Compound, Theory, Remark, Common logarithm of the doping limit per cubic centimetre
"CuAlO2 grown at 1100 °C (anion share 1, Cu share 0.5) with Li at a doping level of 10^15 cm⁻³", VASP (PBEsol), "in holes, at the solubility limit", 20.20
"CuGaS2, doped with 10^18 cm⁻³ Zn, grown at 400 °C with anion share 1 and copper share 1", our DFT code (r2SCAN), "in holes, at the solubility limit", 20.79
"SnS, doped with 10^18.21 cm⁻³ Tl, grown at 550 °C with anion share 1", our DFT code (r2SCAN), "in holes, at the solubility limit", 20.45
"tantalum-doped WS2 with a dopant concentration of 10^18 cm⁻³, grown at 650 °C and anion share 0.3", our DFT code (r2SCAN), "in holes, at the solubility limit", 20.48
"aluminum-doped 4H-SiC with a doping concentration of 10^17.8 cm⁻³, annealed at 1200 °C after growth at 2200 °C, an anion share of 1 and a hydrogen pressure of 10^−1 bar", VASP (PBEsol with hybrid band edges), "hydrogen from H2 or its compound with the anion, whichever gives it the lower chemical potential; in holes, at the solubility limit", 18.02
"calcium-doped CuScO2 with a dopant concentration of 10^19.4 cm⁻³, annealed at 400 °C after growth at 1100 °C, an anion share of 0.5, a copper share of 1 and a hydrogen partial pressure of 10^−1 bar", HSE06 defect energies in mass-action equilibrium, "hydrogen from H2 or its compound with the anion, whichever gives it the lower chemical potential; in holes, at the solubility limit", 19.06
"beryllium-doped BAs with a dopant concentration of 10^18.75 cm⁻³, grown at 900 °C and anion share 0.5", VASP (PBEsol with hybrid band edges), "in holes, at the solubility limit", 19.22
"crystal of MoTe2 with niobium doping of 10^20.35 per cm³, thermally annealed at 675 °C following 800 °C growth at anion share 0.6 under hydrogen at 10^−4 bar", HSE06 defect energies with mass action, "in holes, at the solubility limit", 21.03
"MoS2 with 50% WS2, doped with 10^20.63 cm⁻³ Nb, grown at 900 °C with anion share 0.4 and 10^−3.5 bar of hydrogen, annealed at 425 °C", our DFT code (r2SCAN), "hydrogen from H2 or its compound with the anion, whichever gives it the lower chemical potential; in holes, at the solubility limit", 20.46
"cadmium-doped GaSb with a dopant concentration of 10^19 cm⁻³, grown at 550 °C and anion share 0.5", VASP (PBEsol), "in holes, at the solubility limit", 20.18
"Ge:Ga (N_Ga = 10^20.48 cm⁻³, T_growth = 900 °C)", our DFT code (r2SCAN), "in holes, at the solubility limit", 20.94
"zirconium-doped WSe2 with a dopant concentration of 10^19.8 cm⁻³, grown at 1100 °C and anion share 0.76", VASP (PBEsol), "in holes, at the solubility limit", 18.11